Calculated properties

Calculations on oxygen-site carbon in bixbyite In₂O₃ (μ_tot(q = +6) = 0 μB, μ_tot(q = +5) = 1 μB) with DFT-HSE06 (remark: it has rearranged away from the named sites; one charge is never the lowest (negative U); an unsure charge correction; from an extrapolated curve; such values missed their lab check) yield an energy released on relaxing charge state +5 from the equilibrium geometry of charge state +6 to its own of 0.48 eV and an electron–phonon coupling strength (Huang–Rhys factor) in charge state +5, from the geometry of charge state +6 of 23.
Calculations on Ge (space group P6₃/mmc) (hexagonal-diamond structure, in tension along [0001], other stresses relaxed) with RPBE yield a Cauchy stress at 1% tensile strain of 1.28 GPa, a Cauchy stress at 2.5% tensile strain of 3.06 GPa, a Cauchy stress at 5% tensile strain of 5.65 GPa, a Cauchy stress at 7.5% tensile strain of 7.79 GPa, a Cauchy stress at 10% tensile strain of 9.44 GPa and a Cauchy stress at 12.5% tensile strain of 10.5 GPa.
With r²SCAN + T-matrix and Boltzmann transport, we obtain for gallium-site lead in wurtzite GaN (defects of charge -1 at 1×10²⁰ cm⁻³, no scattering by free electrons or holes, mean over crystal directions) (remark: this method missed its lab check on dopants that give free carriers; the defect's scattering is probably a little low) a κL at 200 K of 98.0 W/m·K, a κL at 400 K of 62.7 W/m·K and a κL at 600 K of 48.5 W/m·K.
With harmonic transition-state theory on optB88-vdW//rev-vdW-DF2, we obtain for the reaction Ni(EtCp)2* → Ni(EtCp)* + (EtCp)* on Ni/Si-terminated NiSi(111) precovered with 2.6 H per nm² (surface cell area 1.54 nm²) (remark: the same calculation in rev-vdW-DF2 missed its lab check on clean surfaces' barriers; any barrier to entering the layer is left out; DFT didn't follow the whole path; may be too fast, as any rise to the separated fragments isn't counted) a log10 of the unblocked reaction probability per gas-surface encounter at 300 °C (no blocking by the layer) of -2.9.
Calculations on oxygen vacancy with incorporated fluorine near the interface between amorphous HfO₂ and the amorphous Al₂O₃ beneath it (1.9 Å from interface 1 on the amorphous Al₂O₃ side) with HISS (remark: one site in one model; a lower structure may be missing; not checked against measurements) yield an Eb(F) at EF = EV of a-HfO₂ (vs. free F atom, Eb > 0 means bound) of 2.45 eV and a dissociation energy for release of a free F atom, EF at midgap of a-HfO₂ of 5.63 eV.
With r²SCAN on r²SCAN+rVV10 geometries, we obtain for one triplet O2 molecule in amorphous Al3O3N (at one cell's bottleneck, in a ring of 5 Al and 5 O atoms, centred 1.22 Å from the nearest atom of the undisturbed glass, closest contact O to O 1.98 Å) (remark: not checked against measurements; a learned potential made the glass; bonds of the glass change; the search can miss sites where the gas takes an electron or reacts; for the intact gas, which may also react with the glass; the gas is partly an ion, which semilocal DFT favours; some of the gas's spin passes to the glass; a lower path may be missing) a permeation barrier (highest point on the lowest-barrier path through the glass, relative to the free gas) of 5.51 eV and an activation energy for diffusion, from the most stable site to the top of the easiest path through the glass of 4.20 eV.
Calculations on solute Sb atoms in NbN (space group P-6m2) (element-rich limits at μi = μi(pure element) or where a vacancy formation energy reaches zero, other compounds neglected) with optB86b-vdW on r²SCAN geometries (remark: the same calculation in r2SCAN missed its lab check) yield an equilibrium activation energy for diffusion by the Nb vacancy mechanism, relative to its most stable site (Nb-rich limit) of 6.41 eV and an equilibrium activation energy Q for diffusion via Nb vacancies in the N-rich limit, measured from its lowest-energy site of 3.74 eV.
With r²SCAN+rVV10, we obtain for a gain peak (mostly the O-H stretch of hydrogen-bonded OH bonded to Hf and Si) in the infrared difference spectrum (after less before, reacting groups only, field normal to the surface, 20 cm-1 line width) of the step O-Hf(C5H5)(OH)2* + H2O → O-Hf(OH)3* + CpH (earlier: HfCp(NMe2)3 binds at O-H and loses NMe2 as HNMe2, then H2O replaces the grafted group's NMe2 with OH, releasing HNMe2 (twice)) on α-cristobalite SiO₂(101) surface with 4.9 single silanol groups per nm² (cell area 1.6 nm²) (remark: such values missed their lab check in r2SCAN+rVV10; the product may have lower forms) a band position (harmonic approximation) of 3444 cm⁻¹.
With optB88-vdW on rev-vdW-DF2 geometries, we obtain for an ordered monolayer of the thiol C11H25NS (R-SH → RS* + ½ H2, R = 11-aminoundecyl) on clean TiN(100) surface (areal density 3.74 nm⁻², 1-molecule supercell) (remark: not checked against measurements; noisy by about 0.05 eV) a work function of the bare surface of 3.20 eV.
With r²SCAN on r²SCAN+rVV10 geometries, we obtain for an I atom (bonded to Ti of the surface) of reacted SiH2I2 (split into FH2ISi (with F from the slab, with no bond to the surface) and I (on Ti)) on fluorinated anatase TiO₂(101) bearing F at 5.2 terminal and 5.2 bridging sites per nm² (adsorbed at a surface density of 0.86 × 10¹⁴ per cm²) (remark: other products may be lower) a Q_Bader of I (ground state) of -0.30 e, a Bader charge on core-ionised I, counting the hole's positive charge of 0.21 e and a number of electrons gained by the adsorbate on core-hole formation from Bader analysis, which overestimates the charge transfer of 0.45.
Calculations on a germanium dangling bond back-bonded to three germanium atoms near the interface of HfO₂ with Ge(001) (0.7 Å into the Ge from interface 2, the lower (001) face of Ge against HfO2, total charge +1, reaction: Ge-H → bare Ge + H in a nearby bond) with HSE06 + transition-state theory with a kT/h prefactor (remark: one path at one site in one model; an end point may not be fully relaxed; a carrier stays in the bands, so the reacting atoms have another charge; not checked against measurements) yield a decadic logarithm of the forward rate constant in 1/s, corrected for zero-point energy, at 125 °C of -7.6 and a decadic logarithm of the forward rate constant in 1/s, corrected for zero-point energy, at 400 °C of 1.0.
Calculations on a Ga atom (bonded to 4 O; 3.72 Å from the defect) at an O vacancy holding one H (charge -1; as H on metal; the missing O was bonded to 1 Ga and 2 Zn; nearest metals Ga at 1.6 Å, Zn at 1.7 Å, Zn at 2.3 Å, Zn at 3.1 Å and Zn at 3.2 Å) in amorphous 1:1:4 indium-gallium-zinc oxide with HSE06 on r²SCAN geometries (remark: such values missed their lab check; a learned potential made the glass; metals trap two of the electrons, and in HSE06 such forms are almost never as stable as charge +1) yield a C_Q(⁷¹Ga) of 12.2 MHz.
With LAK on r²SCAN geometries, we obtain for an O atom (bonded to 3 In and 1 Ga; 2.80 Å from the defect) at an O vacancy (charge 0; the missing O was bonded to 2 In and 1 Ga; nearest metals Ga at 1.7 Å, In at 1.9 Å, In at 2.4 Å, In at 3.0 Å and Ga at 3.1 Å) in indium gallium oxide (amorphous, 2 In per 1 Ga) (remark: such values missed their lab check; a learned potential made the glass) an electric quadrupole coupling constant C_Q of the O-17 nucleus of 3.02 MHz.
Calculations on heavily doped CdTe (F-43m) with 1.56% substitution of Cd by Al ([Al] = 2.3×10²⁰ cm⁻³) (periodically repeated neutral impurity, at the pure host's r2SCAN+rVV10 lattice constants, SOC not included) with DFT-r2SCAN (remark: not checked against measurements) yield an EF − E_CBM of the pure host at equal electron concentration with a homogeneous compensating background charge of 0.779 eV.
Calculations on an ordered alloy with Hf substituting for 1 of 16 Ru atoms in Ru (space group P6₃/mmc) (P-6m2 Ru₁₅Hf cell, zero net charge, [0001] tensile loading, transverse and shear stresses relaxed) with RPBE yield a Cauchy stress at 1% tensile strain of 4.41 GPa, a Cauchy stress at 2.5% tensile strain of 10.5 GPa, a Cauchy stress at 5% tensile strain of 19.2 GPa, a Cauchy stress at 7.5% tensile strain of 26.1 GPa, a Cauchy stress at 10% tensile strain of 29.9 GPa and a Cauchy stress at 12.5% tensile strain of 30.5 GPa.
With r²SCAN molecular dynamics, we obtain for one impact of a neutral 35 eV Ar atom on bare (110) face of Mo (0° off normal, aimed 0.1 Å from the center of the most open top-layer hollow, initial line of flight 1.56 and 1.72 Å from two top Mo atoms, T_sub = 0 K, depth w.r.t. the uppermost host atom (+ below, − above)) (remark: one trajectory, not a mean) a kinetic energy of the projectile at t = 34.9 fs of 9.84 eV, a kinetic energy of the projectile at t = 47.7 fs of 1.33 eV, a kinetic energy of the projectile at t = 71 fs of 2.63 eV, a kinetic energy of the projectile at t = 103.4 fs of 4.01 eV, a kinetic energy of the projectile at t = 132.3 fs of 4.34 eV and a kinetic energy of the projectile at t = 160.6 fs of 4.36 eV.
With CCSD(T)//ωB97X-D3(BJ), we obtain for the protonolysis reaction GeCl₄(g) + PH₃(g) → GeCl₃PH₂(g) + HCl(g) (remark: the same calculation in ωB97M-V missed its lab check on activation energies; its basis overbinds saddles with such heavy atoms, so the barrier is probably too low) a Δ‡H at 298 K (singlet PES, referenced to separated reactants) of 155.3 kJ/mol.
Calculations on the reaction Hf(NH2)CpCl2* → HfCp(NH)Cl2* + H* on Hf/N-terminated HfN(100) with rev-vdW-DF2 (remark: this method puts whole depositions too far uphill) yield a reaction energy relative to isolated adsorbed species, without coadsorbate interactions of -0.04 eV.
With DFT-r2SCAN, we obtain for interfacial Cr in the Cu(111)/N-TaN(0001) coincidence interface (N-terminated TaN, WC structure type) (Γ = 1/0.66 atoms/nm², 4:3 interface supercell, twisted by 30°, TaN lattice strained -0.6% and -0.6%) (remark: not checked against measurements; an idealized interface, with no sites tried inside the TaN; the two sides sheared, so it depends on the coverage; the fracture surfaces are metastable) a free-surface segregation energy of a solute from a substitutional site in bulk Cu to the Cu fracture surface (negative if bound) of 0.00 eV.
With transition-state theory with Eckart tunneling on ωB97M-V//ωB97X-D3(BJ), we obtain for the gas-phase ligand exchange Cu(dmap)2 + SiH(CH3)3 → CuH(dmap) + Si(CH3)3(OCH(CH2N(CH3)2)(CH3)) (dmap: 1-dimethylamino-2-propoxide) (remark: not checked against measurements) a log10 of the bimolecular rate constant in cm³/(molecule·s) at 100 °C (high-pressure limit) of -22.3, a log10 of the bimolecular rate constant in cm³/(molecule·s) at 200 °C (high-pressure limit) of -21.0, a log10 of the bimolecular rate constant in cm³/(molecule·s) at 300 °C (high-pressure limit) of -20.1 and a log10 of the bimolecular rate constant in cm³/(molecule·s) at 400 °C (high-pressure limit) of -19.5.
With DFT-r2SCAN, we obtain for an O atom (neighbours Zn at 1.88 Å (which has 4 O), In at 2.10 Å (5 O), In at 2.13 Å (5 O)) in indium zinc oxide (amorphous, 1 In per 2 Zn) (pristine structure from quench run 4) (remark: not checked against measurements; a learned potential made the glass) an O 1s binding energy shift in the initial-state approximation, relative to the O mean in the pristine film of 0.07 eV.
With DFT-r2SCAN, we obtain for an In atom (bonded to 6 O; 3.49 Å from the defect) at an O vacancy holding one H (charge +1; as H on metal; the missing O was bonded to 1 In, 1 Ga and 1 Zn; nearest metals Ga at 1.7 Å, Zn at 1.8 Å, In at 2.3 Å, Zn at 3.4 Å and In at 3.5 Å) in amorphous 5:1:3 indium-gallium-zinc oxide (remark: not checked against measurements; a learned potential made the glass; without the cell's charged background, about 0.2 eV higher per unit of positive charge; with the core hole its sign may differ) an In 1s binding energy shift in the initial-state approximation, relative to the In mean in the pristine film of -0.49 eV and an initial-state In 1s core-level binding energy shift relative to the same atom in the defect-free structure of -0.02 eV.
Calculations on an O atom (bonded to 3 Ga; 2.02 Å from the defect) at an O vacancy (charge +2; the missing O was bonded to 3 Ga; nearest metals Ga at 1.7 Å, Ga at 2.1 Å, Ga at 2.2 Å, Ga at 2.5 Å and Ga at 3.3 Å) in indium gallium oxide (amorphous, 1 In per 5 Ga) with HSE06 on r²SCAN geometries (remark: such values missed their lab check; a learned potential made the glass) yield an electric quadrupole coupling constant C_Q of the O-17 nucleus of -2.51 MHz.
Calculations on the reaction Sc(N(CH3)2)3(g) + SiHCl3(g) → ScSi(s) + 14/5 CH3NCH2(g) + 1/5 HCN(g) + 1/2 H2(g) + 1/5 CH4(g) + 3 HCl(g) with CCSD(T) with measured sublimation enthalpies and rev-vdW-DF2's formation energy of the solid yield a ΔH_rxn(298 K) of 4.54 eV.